Simulation summary

Crystal; Space group; System; Functional; Remark; Smallest-magnitude principal value of the ²⁷Al hyperfine tensor [MHz]; Intermediate-magnitude principal component of A(²⁷Al) [MHz]; ²⁷Al principal hyperfine constant A_ii (largest in magnitude) [MHz]
alpha-alumina; -; complex formed by a copper interstitial and a nitrogen atom occupying an oxygen lattice site (Cuᵢ–N(O)), charge +2, spin 1, about C1 symmetry, nucleus: Al with 5 O at 1.81 to 2.03 Å, 1 N at 1.95 Å and 1 Cu at 2.26 Å, 2.26 Å from the atom with the most spin; HSE06; the isotropic part lacks core polarization; -5.06; -7.70; -7.83
wurtzite aluminum nitride; P6₃mc, no. 186; complex formed by a magnesium atom occupying an aluminum lattice site and a calcium atom occupying an aluminum lattice site (Mg(Al)–Ca(Al)), charge +1, spin 3/2, about Cs symmetry, nucleus: Al with 4 N at 1.85 to 1.95 Å, 4.08 Å from the atom with the most spin, mean of 2 alike; HSE06; "a state with opposed spins is lower; the ground state is unsure; the isotropic part lacks core polarization"; -6.58; -7.51; -7.52